When rubidium tetrachlorocuprate (Cmce) is calculated with AM05, the orientation-averaged shear modulus G is 7.29 GPa, the Young's modulus (isotropic average) is 18.3 GPa, the isotropic Poisson's ratio is 0.258, the stiffness matrix element C11 is 31.4 GPa, the stiffness matrix element C12 is 8.1 GPa and the stiffness matrix element C13 is 8.2 GPa.